Crystal  Space group  Theory  Mean atomic volume [Å3/atom]
Au8Zn  I4/mmm  r2SCAN  17
As2BaCuLi  I-4m2  r2SCAN  21
BiF11Pd2  I4/mcm  r2SCAN  14
AsNp2Se  P4/mmm  r2SCAN  26
HfTi2PdN  P4/mmm  r2SCAN  15
AgCNiSc2  P4/mmm  r2SCAN  15
Ca2MoN4Zn  Pmn2_1  r2SCAN  15
Ag3Ba6Pd  P2_1/c  r2SCAN  43
Mn4PtRh3  R-3m  r2SCAN  14
Cl6K4Pb  R-3c  r²SCAN+rVV10  30
LiNaO2Rb2  Ibam  r²SCAN+rVV10  16
AlHfZn  P6_3/mmc  r2SCAN  17
CuInNd  P-62m  r2SCAN  22
RbK2H3  Immm  r2SCAN  24
Br6CdKTl  P312  r²SCAN+rVV10  34
AgCdFeF6  P42nm  r²SCAN+U  14
AcNpO6Ti  P312  r2SCAN  15
Co4Fe3Rh  P4/mmm  r2SCAN  12
Fr2SSe2V  C2/m  r²SCAN+rVV10  37
Na2BiAtO6  P21/c  r2SCAN  13
Ba2IP  R-3m  r²SCAN+rVV10  40
AuNbSe2  P6_3/mmc  r2SCAN  21
Br3La5O10Te2  C2/m  r2SCAN  20
Ca2PdGa3  Cm  r2SCAN  21
KMnBr2F  P4/mmm  r²SCAN+U+rVV10  24
Ba3GdS6Ti  R-3c  r²SCAN+rVV10  26
Cl5ORb2W  I4mm  r²SCAN+U+rVV10  26
CrH6K2Na  Fm-3m  r2SCAN  13
Br4FrNbO  C2  r²SCAN+rVV10  30
Au4InLa2Si3  P-4m2  r2SCAN  21
Fe3Ge4Sc2  Fmmm  r2SCAN  16
La5NiPb3  P6_3/mcm  r2SCAN  32